Calculated properties

Compound  System  Theory  Remark  Result
CH3 adsorbed on ethylbenzene-precovered Ru(0001) (1.3 PhEt/nm²)  1.59 nm² cell, PhEt: ethylbenzene  rev-vdW-DF2  this method missed its lab check on clean surfaces; the clean surface's cell may differ in width  change in adsorbate binding energy from the clean surface (positive = weakened, negative = strengthened) 0.18 eV
OH/H-terminated Si(100)-(2×1) (one of each per dimer, all OH on the same side of the dimer row)  C atom (in C4H8O; bonded to 2 H and 2 C; one of 2 alike) of reacted butanal (inserted into a surface Si-Si bond), adsorbate coverage of 0.85 per nm²  HSE06 ΔSCF on r2SCAN+rVV10 geometries  other products may be lower  C 1s core-level binding energy (CLBE, from the surface's pre-adsorption vacuum level, aligned to one measured peak) 289.49 eV
amorphous HfO2 on amorphous InGaZnO4  In atom (bonded to 5 O at 2.07 to 2.28 Å; 5.5 Å into the amorphous InGaZnO4 from the interface) in a stack  PBEsol ΔSCF on HSE06 geometries  atoms' shifts narrowly missed their lab check; one small model of the interface  In 3d XPS peak shift towards higher binding energy from the average position inside the amorphous InGaZnO4 0.04 eV; In 3d binding-energy shift in the initial-state approximation, referenced to the mean line inside the amorphous InGaZnO4 layer 0.11 eV; electronic relaxation contribution to the In 3d BE shift from the average over interior indium atoms of the amorphous InGaZnO4 -0.07 eV
aqueous [Ta(H3SiO4)2(OH)3(H2O)]  distorted octahedral, singlet, ligand bound by 2 O, protonated at O ×6; ligand, in any protonation state: silicate  B3LYP-D4/C-PCM with no outer waters  -  highest harmonic frequency 3824 1/cm
HfO2:Sc (Pca2₁, 18.8% cation-site substitution, 4.69% of O sites vacant for charge balance)  zero pressure, one Hf26Sc6O61 SQS  DFT-HSE06  not checked against measurements; the polar phase is strongly distorted; a more distorted form of the stress-free polar phase is lower  Hill bulk modulus, BH 191 GPa; modulus of rigidity (Hill average) 82 GPa
wurtzite ZnO:In with 4.17% cation-site substitution and 2.08% of cation sites vacant for charge compensation  zero pressure, one Zn45In2O48 SQS  DFT-HSE06  the same calculation in r2SCAN+rVV10 missed its lab check  basal-plane high-frequency permittivity ε∞,11, 3 ∥ c 3.74; high-frequency dielectric constant parallel to the c axis 3.79
gaseous Sn(OH)  -  PBE0-D3(BJ)  -  Sn-O internuclear separation (center-ligand) 1.985 angstrom; q_IAO of the central Sn 0.47 e; QTAIM charge on the central Sn 0.65 e
deprotonation of [WO(C6H6O7)(OH)2] to [WO2(C6H6O7)(OH)]⁻ and H⁺ in aqueous solution  ligand, in any protonation state: citrate  PBE0-D3(BJ)/SMD//B3LYP-D4 with no outer waters and a literature proton hydration energy  the same calculation in ωB97M-V/SMD missed its lab check; the method's mean absolute error on like measurements is 4.1 log units  negative base-10 logarithm of the acid dissociation constant at 25 °C 1.1
amorphous InGaZnO4 surface at a coverage of 6.9 OH per nm²  Cl atom (in ClMoO2; bonded to Mo) of reacted MoO2Cl2 (split into ClMoO2 (on O) and Cl (on Ga)), adsorbate coverage of 0.86 per nm²  r2SCAN ΔSCF on r2SCAN+rVV10 geometries  not checked against measurements; one small patch, and a learned potential made the glass; the surface is metastable, as it has a lower form; other products may be lower  Cl 2p3/2 CLS vs. Mo-bonded Cl in gas-phase MoO2Cl2 -2.07 eV; initial-state contribution to the Cl 2p3/2 core-level shift relative to Cl bonded to Mo in gas-phase MoO2Cl2 -0.99 eV; Cl 2p3/2 BE shift due to final-state effects, referenced to Cl bound to Mo in MoO2Cl2 vapor -1.08 eV
α-cristobalite SiO2(101) with 4.9 single silanols per nm², after replacing 2.5 OH per nm² by F  1.63 nm² cell  r2SCAN+rVV10  -  vacuum level offset between the modified and unmodified surfaces (modified minus unmodified), referenced to the bulk-like region of the slab 0.41 eV
amorphous In-Ga oxide (In:Ga = 3:1)  In atom (bonded to 5 O; to 6 O without the defect; 3.42 Å from the defect) at interstitial H (charge -1; as a hydroxyl; nearest metals Ga at 2.5 Å, In at 2.6 Å, In at 2.9 Å, Ga at 3.0 Å and In at 3.1 Å)  DFT-r2SCAN  not checked against measurements; a learned potential made the glass; metals trap two of the electrons, and in HSE06 such forms are almost never as stable as charge +1; without the cell's charged background, about 0.2 eV higher per unit of positive charge; with the core hole its sign may differ  initial-state indium 1s core-electron binding energy minus its mean value in the film without defects 0.38 eV; initial-state chemical shift of the In 1s XPS binding energy from the same atom's defect-free value 0.30 eV
MnP-type RhSi(011) (axes b < a < c), Si-terminated, with an atomic Rh adlayer  1.58 nm² of surface per periodic cell  rev-vdW-DF2  not checked against measurements; the surface itself rearranges  adsorbate formation energy averaged over the layer, 12.6 nm⁻², taking Rh(s) as the zero of energy for Rh 0.32 eV; adsorbate formation energy averaged over the layer, 17.7 nm⁻², taking Rh(s) as the zero of energy for Rh 0.31 eV; adsorbate formation energy averaged over the layer, 20.2 nm⁻², taking Rh(s) as the zero of energy for Rh 0.32 eV
non-crystalline In-Ga oxide of metal composition In:Ga = 1:5  H atom (neighbours Ga at 1.53 Å (which has 3 O); nearest O at 2.43 and 2.61 Å) at interstitial H (charge -1; as H on metal; nearest metals Ga at 1.5 Å, Ga at 2.5 Å, In at 2.5 Å, Ga at 3.0 Å and Ga at 3.2 Å)  HSE06 on r2SCAN geometries  such values missed their lab check, which had only other elements; a learned potential made the glass; usually not the lowest form at this charge; includes a lasting rearrangement of the glass  NQCC C_Q for ²H 0.085 MHz; EFG tensor asymmetry 0.05
heavily doped InAs (F-43m) with 3.12% substitution of In by Cd ([Cd] = 5.6×10²⁰ cm⁻³)  ordered neutral dopants, lattice constants fixed at pristine r2SCAN+rVV10 values  DFT-r2SCAN  not checked against measurements  change in the hole Fermi energy due to spin-orbit coupling (measured down from the valence band edge, rigid-band undoped host, same hole count) 0.095 eV
aqueous-phase scission of the silicon–oxygen bond in Si(OH)2F-OSiH3 (a molecular model for SiO2) by the OH⁻ ion  1 further explicit water, etchant at 1 mol/L, associative path  ωB97M-V/SMD//B3LYP-D4  this method missed its lab check; with so few waters the separated reactants lie too high, so the etchant seems too reactive  Gibbs energy of activation at 25 °C taken as the largest increase from the reactants or any preceding minimum 48.2 kJ mol⁻¹; log10(k_Eyring/s⁻¹) per bond at 25 °C with 1 mol/L etchant 4.3
bare rutile TiO2(110)  etch step CH2F2(g) → CH2F (on 1 O and 1 Ti) + F (on 1 Ti) (CH2F2 breaking its C-F bond), 1.15 nm² cell  ωB97M-V//r2SCAN+rVV10  not checked against measurements; sensitive to the slab's thickness  ΔE‡ relative to the adsorbed state 1.68 eV; transition state energy with respect to the separated reactants 0.87 eV; reverse barrier 2.90 eV; highest overall barrier between any state and a later state on the energy profile 1.68 eV